DFT results

Mg diffusion along the Σ13 (320)[001] symmetric tilt grain boundary in fcc Cu; r2SCAN (remark: this method missed its lab check); relative energy of substitutional Mg, referenced to the most stable Mg state there: 0.00 eV; ΔE(Mg_Cu–V_Cu) vs. the lowest-energy Mg configuration there: 0.19 eV; excess energy of interstitial or interstitialcy Mg over the most favorable Mg state there: 0.18 eV
migration of Mg along a Σ3 [1-10](112) symmetric tilt grain boundary in fcc-Al; RPBE (remark: the same calculation in r2SCAN missed its lab check); relative energy of substitutional Mg, referenced to the most stable Mg state there: 0.00 eV; ΔE(Mg_Al–V_Al) vs. the lowest-energy Mg configuration there: 0.46 eV; excess energy of interstitial or interstitialcy Mg over the most favorable Mg state there: 0.64 eV